| Formula | Case | Method | Remark | ²⁷Al isotropic hyperfine coupling constant [MHz] | ²⁷Al dipolar hyperfine coupling b (A_∥ = a_iso + 2b) [MHz] |
|---|---|---|---|---|---|
| alpha-aluminum(III) oxide | vacancy–Hf complex (V(O)–Hf(Al)), charge -2, spin 1/2, about C1 symmetry, nucleus: Al with 6 O at 1.79 to 2.00 Å, 3.0 Å from the atom with the most spin | r²SCAN on HSE06 geometries | the isotropic part lacks core polarization | 25.7 | 0.90 |
| aluminium nitride (AlN) | Li–Ga complex (Li(Al)–Ga(Al)), charge +1, spin 3/2, about Cs symmetry, nucleus: Al with 4 N at 1.87 to 1.89 Å, 3.81 Å from the atom with the most spin, mean of 2 alike | r²SCAN on HSE06 geometries | the isotropic part lacks core polarization | -8.56 | 0.35 |